Calculated properties

crystal & symmetry & theory & remark & formation energy from the elements [eV per atom] \\
\hline
Ba2TlNaBr6 & R3 & PET-OMat-S (machine-learned potential) & - & -1.92 \\
IrCu2Al & P2/m & hybrid DFT (HSE06) & doubtful: it includes the strain energy of another functional's geometry & -0.39 \\
B7N6As & R3m & DFT (r2SCAN) & - & -0.85 \\
Ag3SbS2Te2 & C2 & DFT-PBEsol & - & -0.03 \\